| compound | symmetry | functional | remark | highest zone-center phonon [cm-1] |
|---|---|---|---|---|
| NbBGe<sub>2</sub> | R3m | PET-OMat-S (machine-learned potential) | without LO-TO splitting | 493 |